monoclinic HfTiSe3Te (Pm, no. 6), neutral Hf monovacancy, supercell of 24 atoms by vdW-DF3-opt2 (remark: doubtful: the cell, or its vacuum, may be too small for this result) → near-Fermi-level density of states (DOS, window half-width ≈ 0.4 eV) 0.354 states/eV per atom